First-principles data

According to vdW-DF3-opt2, a neutral missing As atom (v_As) (site 4 of 5) in Al2As5B4P in Cm (36-atom cell, from the pure elements) has a defect formation enthalpy ΔH_f of 2.20 eV.
At the hybrid DFT (HSE06) level, the (1 1 0) Ir5MgMo4 surface in P4/mmm (3.9 Å film) shows a work function Φ of 4.58 eV.